DFT results

Q: What does PET-OMAD-S (machine-learned potential) give for Ge2As2STe4 (Cm, #8)?
A: The softest optical mode frequency at q = 0 (negative if unstable) is -114.0 cm-1.